Pt5SiBi [No. 123] by r2SCAN+SOC (remark: doubtful: the average over energy may be far from the value at the Fermi level itself, and can even change the other way) → DOS within ~0.4 eV of EF 0.437 states/eV per atom
TaSn2S2Se4 [No. 12], two-dimensional crystal, 2-layer-thick film by SG4 → work function Φ 5.23 eV
Ta4Ru5Zn [No. 123], neutral Zn vacancy defect (Vac_Zn), supercell size: 40 atoms by DFT (r2SCAN) → avg. 1NN radial relaxation around the defect (+ outward, − inward) -0.021 Å, greatest distance moved by any host atom 0.091 Å
LaAuSi [P63/mmc], neutral Si vacancy, 24-atom cell, from the pure elements by DFT-PBEsol → formation energy E_f 2.12 eV
SrMgO2 [No. 152] by DFT (r2SCAN) → C33 147.7 GPa, C44 40.46 GPa, Poisson's ratio from the Hill-averaged bulk and shear moduli 0.306, polycrystalline longitudinal sound velocity 6.223 km/s, polycrystalline shear wave velocity 3.289 km/s, θD from elastic constants 440.9 K
LiIrF6 [No. 148], neutral Ir vacancy defect (Vac_Ir), 32-atom supercell, referenced to the pure elements by DFT-PBEsol (remark: doubtful) → formation energy E_f 13.07 eV
SrRu2P2 [I4/mmm], neutral B interstitial, 25-atom cell, from the pure elements by hybrid DFT (HSE06) (remark: doubtful: it includes the strain energy of another functional's geometry) → formation energy E_f 1.38 eV
HfAlC2 [P4/mmm] by DFT-PBEsol → DOS within ~0.4 eV of EF 0.526 states/eV per atom
HfTi5Co4Li6 [Amm2] by DFT (r2SCAN) → avg. distance from Ti to its 12 NNs 2.779 Å
Au8Ag3 [No. 12] by PET-OMat-S (machine-learned potential) (remark: without LO-TO splitting) → highest phonon wavenumber at q = 0 (without LO–TO splitting) 140 cm⁻¹
ZrMoAl6 [No. 123], Nb-on-Zr substitution (Nb_Zr), 1 in every 4 substituted by r2SCAN-L → substitutional energy 0.08 eV
Cr3CN [No. 63], (110) surface plane, 5.3 Å slab by DFT-PBEsol → DOS within ~0.2 eV of EF 0.967 states/eV per atom
Ca2MgNi2 [No. 71], (100) surface plane, 12.4 Å slab by vdW-DF-cx → DOS within ~0.2 eV of EF 0.514 states/eV per atom
Y6In2CO [Fm-3m] by vdW-DF3-opt1 → DOS within ~0.4 eV of EF 0.415 states/eV per atom
YAlN2 [No. 115], neutral Y vacancy defect (Vac_Y), supercell size: 32 atoms by mBJ → net μ_spin per cell 3 μ_B, maximum site-projected spin moment 0.515 μ_B
CaGeTe2 [No. 166], P-on-Te substitution (P_Te), 1 in every 14 substituted by AM05 (remark: doubtful: it includes the strain energy of another functional's geometry) → substitutional energy 1.41 eV